Simulation summary

Within PBE0@PBE, Na2GeS3 (space group Cmc21) (in the unit cell of Ag2GeS3) is found to have a theoretical lowest direct bandgap of 4.151 eV.